* near-interface N dangling bond back-bonded to two Al and one Ga for SiO2 on polar Al0.25Ga0.75N faces, distance from interface 2 1.0 Å, within Al0.25Ga0.75N, (000-1) N-face in contact with SiO2: r2SCAN (remark: one site in one model; the same calculation in HSE06 failed its lab check on Si and SiC) transition level above valence band of Al0.25Ga0.75N (0/-1) 1.27 eV
* N vacancy near the Si3N4/Al0.25Ga0.75N interface, polar faces of Al0.25Ga0.75N, depth 2.3 Å in a-Si3N4 from interface 2 with the N face (000-1) of Al0.25Ga0.75N, site with 3 Si neighbours: TASK (remark: one site in one model; includes a wider rearrangement of the stack; the defect moves or rebonds away from this site; not converged with the cell's size; the same calculation in HSE06 missed its lab check) transition level above valence band of Al0.25Ga0.75N (+3/-1) 2.52 eV
* interstitial H near the interface of Al2O3 on Al0.25Ga0.75N(0001), 3.8 Å into the amorphous Al2O3 from interface 1, the Ga face, (0001), of Al0.25Ga0.75N against Al2O3, bonded to 1 O at charge +1, bonded to 2 Al at charge -1: TASK (remark: one site in one model; a metastable level in HSE06; the same calculation in HSE06 missed its lab check) transition level above valence band of Al0.25Ga0.75N (0/-1) 0.70 eV